{"formula": "B at the Σ11 (113)[1-10] STGB in fcc Rh", "case": "solute concentration per unit boundary area: 1.19 nm⁻²", "xc": "DFT-PBEsol", "remark": "the same calculation in r2SCAN missed its lab check", "most negative segregation energy among the sites, from the most stable site in bulk Rh (negative = attractive) [eV]": -0.98}